Calculated properties

When the (V_O + H) complex near the SiO2/Si0.25Ge0.75(001) interface, Si0.25Ge0.75 relaxed (0.0 Å from interface 1 on the amorphous SiO2 side) is calculated with DFT-HSE06 (remark: one site in one model; shallow levels aren't counted), the q(EF = E_VBM), Si0.25Ge0.75 is 1 e and the stable charge q at the Si0.25Ge0.75 conduction-band edge Fermi level position is -1 e.